Crystal, Case, Functional, Remark, Initial-state Ga 1s binding-energy shift (relative to its element's mean in the defect-free film) [eV], Initial-state Ga 1s binding-energy shift (relative to the same atom without the defect) [eV]
amorphous InGaZnO4 quenched at 3 K/ps, "Ga atom (bonded to 4 O; 3.52 Å from the defect) at an O vacancy holding two H (charge +2; as one H on metal and a hydroxyl; the missing O was bonded to 2 In and 1 Zn; nearest metals In at 2.1 Å, Zn at 2.1 Å, In at 2.2 Å, Ga at 2.9 Å and Zn at 3.4 Å)", DFT-r2SCAN, "not checked against measurements; a learned potential made the glass; without the cell's charged background, about 0.2 eV higher per unit of positive charge; with the core hole its sign may differ", 0.04, 0.27